1. Se3TeTiZr (Pm), 2D form, 5 layers: optB86b-vdW (remark: doubtful) E_vac − EF 5.22 eV
2. (101) θ-Al2Cu surface (I4/mcm), 9.4 Å film: r²SCAN E_vac − EF 4.65 eV
3. (111) fcc copper surface, 10.3 Å film: GGA-PBE E_vac − EF 4.81 eV [observed: work function = 4.94 eV (single crystal, (111) face, clean surface)]
4. (010) NiPdSi2 surface (P2_1/m), 6.8 Å film: GGA-PBE E_vac − EF 4.62 eV
5. MoSTe (R3m), 2D form, 3 layers: r²SCAN (remark: doubtful) E_vac − EF 3.36 eV
6. (010) Al2CoNi2Ti surface (Amm2), 8.1 Å film: r2SCAN+rVV10 E_vac − EF 4.67 eV
7. (110) Ir2MgSi surface (Fm-3m), 4.2 Å film: r²SCAN E_vac − EF 4.43 eV
8. (001) CoCu2 surface (I4/mmm), 5.6 Å film: RPBE E_vac − EF 4.48 eV
9. (111) fcc aluminium surface, 20.9 Å film: MS2 E_vac − EF 3.99 eV [observed: work function = 4.3 eV (single crystal, (111) face)]
10. (010) NbTa surface (Cmmm), 18.6 Å film: GGA-PBEsol E_vac − EF 4.70 eV
11. (100) CoNiSi2 surface (Pmn2_1), 4.7 Å film: LDA E_vac − EF 4.86 eV
12. (110) HgSr surface (Pm-3m), 14.2 Å film: GGA-PBE E_vac − EF 2.85 eV
13. (100) Al2N5Sc3 surface (C2/m), 4.4 Å film: GGA-PBEsol E_vac − EF 4.99 eV
14. α-TiCl3 (R-3), sheet, 1 layer: rev-vdW-DF2 E_vac − EF 5.36 eV
15. cobalt metal, (111) slab, about 14 Å thick, with Ni for the outermost Co: GGA-PBE E_vac − EF 4.85 eV
16. (100) Mo2W3 surface (C2/m), 6.5 Å film: GGA-PBE E_vac − EF 4.37 eV
17. (100) epsilon-Au3In surface, 4.7 Å film: GGA-PBEsol E_vac − EF 4.75 eV
18. LaNiSi (I41md), (110) surface, 4.4 Å film: PW91 E_vac − EF 2.63 eV
19. Zr4AgCu (C2/m), (100) surface, 11.4 Å film: r²SCAN E_vac − EF 3.86 eV
20. (001) molybdenum surface (Im-3m), 6.3 Å film: LDA E_vac − EF 4.20 eV [observed: work function = 4.4 eV (single crystal, (001) face)]
21. AlB2-type NbB2 (P6/mmm), (11-20) surface, 7.7 Å film: LDA E_vac − EF 4.95 eV [observed: NbB2 (P6/mmm): work function = 4.07 eV (298 K)]
22. (110) CsCl-type cobalt monoaluminide surface, 6.0 Å film: GGA-PBE E_vac − EF 4.80 eV
23. W2GeSi3 (Amm2), (010) surface, 9.2 Å film: GGA-PBEsol E_vac − EF 4.47 eV
24. MoO6W (Amm2), 2D form, 2 layers: GGA-PBE (remark: doubtful) E_vac − EF 8.00 eV
25. C2CrNb, (11-20) slab, about 7 Å thick (on the ordered crystal's own axes), with Zr for the outermost Cr: r²SCAN (remark: doubtful) E_vac − EF 3.42 eV
26. Ga2SSe, neutral point defect Ga_{Se} in a sheet, 32-atom cell: revTPSS (remark: doubtful) E_vac − EF 5.16 eV
27. Ge2NbSi2W, (100) slab, about 12 Å thick (on the ordered crystal's own axes), with Hf for the outermost Ge: GGA-PBEsol E_vac − EF 3.27 eV
28. (110) CsK surface (P4/mmm), 12.2 Å film: GGA-PBE E_vac − EF 2.19 eV
29. TaNbC2 (P4/mmm), (110) surface, 8.9 Å film: rev-vdW-DF2 E_vac − EF 3.91 eV
30. (100) marcasite-type ruthenium diarsenide surface, 5.4 Å film: GGA-PBE E_vac − EF 4.78 eV
31. (001) Ni3Sn4 surface (C2/m), 10.0 Å film: GGA-PBEsol E_vac − EF 4.37 eV
32. tantalum(IV) carbide, (001) slab, about 11 Å thick, with Zr for the outermost Ta: GGA-PBE E_vac − EF 2.76 eV